Simulation summary

[BLYP] PtAg5, (10-10) film, about 13 Å thick ({11-20} on the underlying hexagonal axes), with Au for the outermost Ag: D(E) averaged from about 0.2 eV below to about 0.2 eV above E_F = 0.308 states/eV per atom
[DFT-PBEsol] YbAu3 (Pmmn), (001) slab, 15.6 Å film: computed VBM–CBM gap = 0.00 eV
[r2SCAN+rVV10] PdTeI (P4_2/mmc), substitutional copper on the palladium site (CuPd), 1 in 8: D(E) averaged from about 0.4 eV below to about 0.4 eV above E_F = 0.440 states/eV per atom
[r2SCAN+SOC] Ta2Nb2As5P3 (Cm), neutral P vacancy (next to 3 As, 3 Nb and 2 Ta), 36-atom cell: computed energy of the lowest unoccupied state relative to the highest occupied state = 0.000 eV
[DFT-r2SCAN] IrNiSn4 (P4/mmm): D(E) averaged from about 0.2 eV below to about 0.2 eV above E_F = 0.289 states/eV per atom
[MACE-MPA-0 (machine-learned potential)] CaScSe2 (P4/mmm): bulk modulus = 59 GPa
[DFT-r2SCAN] InGa3P4 (Amm2): lattice parameter along the a axis = 3.931 Å, unit-cell parameter b = 7.881 Å, lattice parameter c = 11.15 Å
[DFT-PBEsol] NdScO4 (Cm): average volume per atom = 12.1 Å³/atom
[DFT-HSE06] ordered Zr2CTe0.5Se0.5 (P-6m2), (11-20) slab, 3.5 Å film: D(E) averaged from about 0.2 eV below to about 0.2 eV above E_F = 0.587 states/eV per atom
[r2SCAN+SOC] Hf4TiC2N3 (Immm), (010) slab, 9.0 Å film: electron work function = 2.75 eV
[DFT-r2SCAN] ZrTa2NbN4 (P-6m2), (11-20) surface, 7.5 Å film: D(E) averaged from about 0.2 eV below to about 0.2 eV above E_F = 0.553 states/eV per atom
[DFT-r2SCAN] NbPt7 (C2/m): D(E) averaged from about 0.4 eV below to about 0.4 eV above E_F = 0.756 states/eV per atom
[DFT (LDA)] double perovskite Cs2NaSbCl6 (Fm-3m), neutral antimony vacancy (VSb), 40-atom cell, from the pure elements (remark: doubtful: it includes the strain energy of another functional's geometry): formation energy = 5.87 eV
[SG4] InAuZrTe3 (Cmcm), (010) slab, 14.9 Å film: D(E) averaged from about 0.2 eV below to about 0.2 eV above E_F = 0.154 states/eV per atom
[DFT-r2SCAN] MnIr2Co (I-4m2): magnetic moment per atom = 0.97 μB per atom
[DFT-r2SCAN] FeIr2Rh (I4/mmm), (100) slab, 3.8 Å film: average nearest-neighbour interatomic distance = 2.557 Å, separation of the film's two opposite outermost atomic planes = 1.824 Å, shortest interatomic distance d_min = 2.550 Å
[HISS] ScAl2 (P6_3/mmc): computed VBM–CBM gap = 0.00 eV [expt.: ScAl2 (C15 (Cu2Mg type), Fd-3m): band gap 0 eV (a metal, no gap)]
[DFT-HSE06] YAgAl (P31m), neutral yttrium vacancy (VY), 54-atom cell, from the pure elements (remark: doubtful: it includes the strain energy of another functional's geometry): formation energy = 2.94 eV
[PET-OMat-S (machine-learned potential)] Y3Sc2 (R-3m): average volume per atom = 29.2 Å³/atom
[DFT-HSE06] RbCdInI5Br (P1): formation energy referenced to the P312 phases of RbCdInBr6 and RbCdInI6 = 0.108 meV/atom
[DFT-HSE06] NbAu2 (P6/mmm), (10-10) slab, 4.0 Å film (remark: doubtful: it includes the strain energy of another functional's geometry): surface energy per unit area = 1.84 J m⁻²
[DFT-r2SCAN] FeCoB2 (Amm2) (remark: doubtful): D(E) averaged from about 0.4 eV below to about 0.4 eV above E_F = 0.427 states/eV per atom, spin polarization around the Fermi energy = 10.41 %, max. atomic spin moment m_s = 1.344 μ_B
[DFT-PBEsol] TiTa (P4/mmm), (101) slab, 10.3 Å film: surface energy per unit area = 2.56 J m⁻²
[r2SCAN+rVV10] V3Mn4Si (R-3m) (remark: doubtful): D(E) averaged from about 0.4 eV below to about 0.4 eV above E_F = 0.403 states/eV per atom, spin polarization around the Fermi energy = -71.09 %, max. atomic spin moment m_s = 1.387 μ_B
[DFT-HSE06] Ca4PdAu2Ag (R-3m), neutral silver vacancy (VAg), 32-atom cell: D(E) averaged from about 0.4 eV below to about 0.4 eV above E_F = 0.472 states/eV per atom
[DFT-PBEsol] Ag2HgSiS4 (Pmn2_1), substitutional indium on the mercury site (InHg), 1 in 4: energy of substitution = 0.00 eV
[DFT-PBEsol] VAu3 (P4/nmm): average volume per atom = 16.1 Å³/atom
[DFT-HSE06] Rh2Si (Pnma), (100) slab, 10.7 Å film (remark: doubtful: it includes the strain energy of another functional's geometry): surface energy per unit area = 2.39 J m⁻²
[DFT-HSE06] Sr2Ni2Sn2N (C2/m): computed VBM–CBM gap = 0.00 eV
[MACE-MPA-0 (machine-learned potential)] MgBeZn2Te4 (P3m1): bulk modulus = 46 GPa
[EV93] Sb2S3 (P21/m), sheet, 3 layers: VBM depth below vacuum = 4.72 eV
[DFT-PBEsol] half-Heusler MgCuSb (F-43m), (110) surface, 4.4 Å film: surface energy per unit area = 0.83 J m⁻²